Compound & System & Functional & Remark & ΔE$_r$ averaged over coverage from 0 to this value [eV] \\
\hline
silicon (111) surface, initially bare with a (2×2) adatom and rest-atom structure, with 10.4 × 10¹⁴ I atoms/cm² adsorbed & reaction I(g) → I(surface), surface unit cell of 1.53 nm² & rev-vdW-DF2//r2SCAN+rVV10 & r2SCAN+rVV10 missed its lab check on metals; a rebuilt layer, which a real surface needn't reach & -2.30 \\
Ge(111), with one H on each top Ge atom, after adsorbing 14.4 O per nm² & reaction H2O(g) → O(surface) + H2(g), 1.25 nm² cell & RPBE//r2SCAN+rVV10 & r2SCAN+rVV10 missed its lab check on metals; a rebuilt layer, which a real surface needn't reach & 0.23 \\